Q: What does r²SCAN give for a Zn atom (bonded to 4 O; 3.79 Å from the defect) at interstitial H (charge +1; as a hydroxyl; nearest metals Zn at 2.3 Å, Zn at 2.4 Å, Zn at 2.5 Å, In at 2.6 Å and Zn at 2.7 Å) in amorphous In-Zn oxide (In:Zn = 1:2) (remark: such values missed their lab check; a learned potential made the glass; includes a lasting rearrangement of the glass)?
A: The quadrupole coupling C_Q of ⁶⁷Zn is 12.4 MHz and the field-gradient asymmetry η is 0.77.

Task: estimate the PBEsol ΔSCF on r2SCAN+rVV10 geometries result for an N atom (bonded to 2 H and N, and to Si of the surface; donating 2 H bonds to N) of intact adsorbed N2H4 on bare (0001) β-Si3N4 (coverage 0.67 per nm²) (remark: its lab check passed, but had no case like this; the surface is metastable, as it has a lower form).
Answer: core-level N 1s binding energy (from the vacuum level of the adsorbate-free surface, calibrated to one measured line) 406.84 eV and core-level N 1s binding-energy shift (relative to the substrate's own line) 4.03 eV

Task: estimate the B3LYP-D4/C-PCM result for the fourth transition state in the aqueous cleavage of the Ge-O bond of Ge(OH)3-OGe(OH)3 (a cluster model of GeO2) by HF (1 further explicit water, etchant at 1 mol/L, associative path; at this point: Ge-O breaks).
Answer: Ge-O distance (bond to the leaving group) 2.639 Å and magnitude of the imaginary frequency 69 cm-1

Q: What does rev-vdW-DF2//r2SCAN+rVV10 give for H2Se adsorbed on bare monoclinic HfO2(-111) (coverage 0.76 per nm², reacted: split into SeH (on Hf) and H (on O), 1 Se-H bond opened) (remark: not checked against measurements; other products may be lower)?
A: The reactive adsorption energy from the gas (negative if exothermic) is -1.68 eV.

Task: estimate the transition-state theory with Eckart tunneling on PBE0-D3(BJ)//ωB97X-D3(BJ) result for the protonolysis reaction ZrF3I(g) + HI(g) → ZrF2I2(g) + HF(g) (remark: the same calculation in ωB97M-V missed its lab check on rates).
Answer: log10 of the rate constant in cm³ molecule⁻¹ s⁻¹ (100 °C, high-pressure limit) -17.3, log10 of the rate constant in cm³ molecule⁻¹ s⁻¹ (200 °C, high-pressure limit) -16.4, log10 of the rate constant in cm³ molecule⁻¹ s⁻¹ (300 °C, high-pressure limit) -15.8 and log10 of the rate constant in cm³ molecule⁻¹ s⁻¹ (400 °C, high-pressure limit) -15.4

Task: estimate the ωB97X-D3(BJ) result for the post-reaction complex of the ligand exchange HfH3F + SiH4 → HfH4 + SiH3F in the gas phase (singlet).
Answer: Hf-F distance (bond that the reaction breaks) 3.85 Å, Hf-F Mayer bond order (bond that the reaction breaks) 0.02, Si-H distance (bond that the reaction breaks) 3.60 Å, Si-H Mayer bond order (bond that the reaction breaks) 0.00, Hf-H distance (bond that the reaction forms) 1.85 Å and Hf-H Mayer bond order (bond that the reaction forms) 0.98

Task: estimate the rev-vdW-DF2 result for AlCl3 adsorbed on Al/Sc-terminated Al3Sc(111) precovered with 16.4 Al per nm² (1.16 nm² cell) (remark: the surface itself rearranges; an adsorbed state may be short-lived).
Answer: shortest bond from adsorbate Al to surface Al 2.75 Å, shortest bond from adsorbate Cl to surface Al 2.42 Å and longest Al-Cl bond length within the adsorbate 2.35 Å

Task: estimate the HSE06 result for a near-interface H interstitial at Al2SiO5 on GaN(0001) (2.8 Å into the amorphous Al2SiO5 from interface 2, the N face, (000-1), of GaN against Al2SiO5, bonded to 1 O at charge +1, bonded to 1 Al at charge -1) (remark: one site in one model; one charge is only metastable; its depth differs with its charge; this method missed its lab check).
Answer: transition level above valence band of GaN (+1/0) 4.80 eV, transition level below conduction band of GaN (+1/0) -1.59 eV, transition level above valence band of amorphous Al2SiO5 (+1/0) 5.70 eV and transition level below conduction band of amorphous Al2SiO5 (+1/0) 0.01 eV

Q: What does r2SCAN+rVV10 give for the band of the O-H stretch of weakly hydrogen-bonded OH bonded to Si (the higher in wavenumber of 2 such; one mode per cell) at the reacting site before the step O-SiMe3* + AlMe2(OiPr) → O-AlMe(OiPr)* + SiMe4 (earlier: SiMe3(NMe2) binds at O-H and loses NMe2 as HNMe2) on (101)-oriented alpha-cristobalite SiO2 with 4.9 Q3 Si-OH surface sites per nm² (1.6 nm² cell)?
A: The mean length of the stretching bonds is 0.964 Å, the Cartesian force constant between the bond's two atoms (along the bond) is 48.9 eV/Å² and the hydrogen-bond length from H to O is 2.42 Å.

Task: estimate the r²SCAN result for a freestanding NW (wire axis ∥ [001], D = 0.86 nm) of iridium monosilicide (space group #62) (26 atoms per repeat, as Ir13Si13, 300 K, current along the wire) (remark: not checked against measurements).
Answer: ballistic conductance (Fermi level shifted by -0.2 eV) 2.11 G₀, ballistic conductance (Fermi level shifted by -0.1 eV) 2.48 G₀, ballistic conductance (Fermi level shifted by +0.1 eV) 2.31 G₀ and ballistic conductance (Fermi level shifted by +0.2 eV) 2.81 G₀

Q: What does HSE06 give for oxygen at a substitutional site (OSi) in diamond cubic silicon (space group #227) (net spin 1 μB at charge +1 and 0 μB at charge 0) (remark: it has rearranged away from the named sites; a lower electronic state was found; one vibration describes it poorly; such values missed their lab check)?
A: The effective phonon energy (charge +1, along the +1/0 configuration coordinate) is 16 meV, the Huang Rhys factor (charge 0, from the geometry of charge +1) is 27, the effective phonon energy (charge 0, along the +1/0 configuration coordinate) is 13 meV and the emission width at 0 K (electron capture at charge +1) is 0.10 eV.

Task: estimate the ωB97M-V/SMD//B3LYP-D4 with no outer waters result for the aqueous conversion of [Ce(C2O4)(OH)(H2O)5]⁺ (square antiprismatic, singlet, ligand bound by 2 carboxyl O) to [CeO(C2HO4)(H2O)4]⁺ (pentagonal bipyramidal, singlet, ligand bound by 2 carboxyl O, protonated at carboxyl O) (balanced by liquid water; ligand, in any protonation state: oxalate) (remark: not checked against measurements).
Answer: standard Gibbs energy change at 25 °C 6.7 kJ/mol

Q: What does r2SCAN+rVV10 give for the reaction Si-Si + H2 → Si-H + H-Si of one molecule with one Si-Si bond in Si52N56H16 model of Si-rich a-SiN:H with 13% hydrogen content (at one 2.37 Å bond picked as typical, with the attacked Si bonded to 1 H, 2 N and 1 Si, and the leaving Si to 2 N and 2 Si at angles of 105°, 115° and 124° to the bond, with the molecule beside it, before it reacts) (remark: the glass is a bond-switching model)?
A: The distance from the attacked Si to the leaving Si is 2.40 Å, the distance from the attacked Si to the molecule's attacking H is 2.33 Å, the distance from the molecule's attacking H to the transferred H is 0.76 Å and the distance from the leaving Si to the transferred H is 2.25 Å.

Q: What does RPBE on rescaled rev-vdW-DF2 geometries give for inward diffusion of H at the N-terminated ε-TaN(10-11) surface (the most weakly bound atom of an adsorbed layer of 9.5 H atoms/nm² (8 per cell), with the others left on the surface, from its most stable site up to 2.15 Å deep to that 2.15 to 4.3 Å deep) (remark: not checked against measurements; not the effective barrier, as the route passes a lower minimum that would trap the atom)?
A: The energy of the saddle point relative to the starting site (without zero-point energy) is 2.05 eV.

Task: estimate the transition-state theory on r2SCAN+rVV10 result for one Cl2 molecule in amorphous GeS2 (at one cell's bottleneck, in a ring of 9 Ge and 9 S atoms, centred 2.16 Å from the nearest atom of the undisturbed glass, closest contact Cl to S 3.08 Å) (remark: not checked against measurements; a learned potential made the glass; may hold only below about 10^3 Pa; for the intact gas, which may also react with the glass; one of the path's saddles is unconfirmed, so the barrier may be too low; uncertain by an order of magnitude or more; a real film may be far more permeable).
Answer: log10 of the permeability in mol/(m s Pa) (that cell's, dilute gas, 25 °C) -19.9

Q: What does PBE0-D3(BJ)/SMD//B3LYP-D4 give for the aqueous cleavage of the Si-N bond of SiF3-NHSiH3 (a cluster model of silicon nitride) by water (no further explicit waters, etchant at 1 mol/L, associative path) (remark: this method missed its lab check)?
A: The Gibbs energy of the reactant complex relative to the separated reactants (25 °C) is 17.8 kJ/mol, the Gibbs energy of the first transition state relative to the separated reactants (Si-O forms and H transfer, 25 °C) is 98.0 kJ/mol, the Gibbs energy of the intermediate relative to the separated reactants (adduct, 25 °C) is -22.8 kJ/mol, the Gibbs energy of the second transition state relative to the separated reactants (Si-N breaks, 25 °C) is -4.1 kJ/mol and the Gibbs energy of the product complex relative to the separated reactants (25 °C) is -21.0 kJ/mol.